{"formula": "substitutional La on the Cu site in amorphous Cu50Zr50", "case": "average over sites", "xc": "RPBE on r2SCAN geometries", "remark": "not checked against measurements; a learned potential made the glass; only 1 site gave a value; sites were chosen for an easy hop of the host's atom", "activation barrier for a jump into an adjacent vacant Cu site [eV]": 0.11}